DFT results

compound	space group	functional	result
Bi$_{2}$AlIn	Pmmm, no. 47	PET-MAD-S 1.6 (machine-learned potential)	isotropic shear modulus μ (Hill approximation) 21.10 GPa; Hill-averaged Young's modulus 55.57 GPa; ν$_{VRH}$ 0.317; polycrystalline longitudinal sound velocity 3.070 km/s; transverse elastic wave velocity in the polycrystal 1.591 km/s; Debye temperature Θ$_{D}$ from the average sound velocity 174.9 K
θ-Ga$_{2}$Cu	P4/mmm, no. 123	PBE+D3(BJ)	density of states within about 0.2 eV of the Fermi energy 0.265 states/eV per atom; average v$_{F}$ 10.68 10⁵ m/s